First-principles data

| Compound | Space group | Case | Functional | Remark | Result |
|---|---|---|---|---|---|
| rhombohedral KNbO3 | R3m | Bi substituting for Nb, 1 in 7 | DFT-r2SCAN | - | calculated maximum bandgap in the neighbourhood of the Fermi energy 2.244 eV; calculated E_LUMO − E_HOMO 2.244 eV |
| Ni₃Ge₄ | C2/m, No. 12 | - | DFT-PBEsol | - | bulk modulus B 145 GPa |
| NiCoFe₃(110) surface | P4mm, No. 99 | film thickness 5.2 Å | DFT-r2SCAN | doubtful: it includes the strain energy of another functional's geometry | surface energy 2.36 J/m² |
| minium (red lead) | - | Ge_Pb (3-fold site), site fraction 1/12 | DFT-PBEsol | - | energy of substitution -0.11 eV |
| CdHg3Se2Te2 | R3m | - | DFT-HSE06 | - | calculated band gap 0.00 eV |
| Co4GaSe8 | F-43m | (001) surface, 5.0 Å film | DFT-r2SCAN | - | surface energy 0.41 J/m² |
| beta-PbO | Pbcm | Ir substituting for Pb, 1 in 16 | DFT-r2SCAN | doubtful: it includes the strain energy of another functional's geometry | energy of substitution 3.69 eV |
| AgLaOSe | P4/nmm, No. 129 | neutral Hᵢ, relative to the pure elements, supercell of 32 atoms | r2SCAN+rVV10 | - | defect formation energy 2.25 eV |
| ordered In₀.₂Al₀.₈P₀.₂As₀.₈ | Imm2, No. 44 | Mg_Al (site 2 of 4), site fraction 1/20 | DFT-HSE06 | - | calculated maximum bandgap in the neighbourhood of the Fermi energy 1.972 eV; calculated E_LUMO − E_HOMO 0.000 eV |
| HfTeSe₄ | P2/m, No. 10 | free-standing 2D crystal, 1-layer | LAK | - | E_vac − E_CBM 4.42 eV |
| Sr2GdO4 | Pbam | (010) surface, 15.1 Å film | DFT-HSE06 | - | magnetic moment per atom 0.86 μ_B/atom |
| Co₅W(101̄0) surface | P6̄2m, No. 189 | film thickness 15.1 Å | DFT-HSE06 | doubtful: the cells may be in different spin or electronic states, so their differences needn't come from the stated change | magnetic moment per atom 1.40 μ_B/atom |
| RuV₈(101) surface | I4/mmm, No. 139 | film thickness 8.4 Å | r2SCAN+SOC | doubtful: it includes the strain energy of another functional's geometry | surface energy 2.98 J/m² |
| CdHg2SeTe2 | C2 | Ag substituting for Hg (next to 2 Se and 2 Te), 1 in 10 | SCAN0 | doubtful | M_tot per cell 3 Bohr magnetons |
| ZnTaTiC(112̄0) surface | R3m, No. 160 | film thickness 9.2 Å | r2SCAN+SOC | doubtful: it includes the strain energy of another functional's geometry | surface energy 2.32 J/m² |
| GaNiTlF₆(112̄0) surface | P312, No. 149 | film thickness 10.4 Å | DFT-HSE06 | - | maximum spin magnetic moment on a single atom 1.801 Bohr magnetons |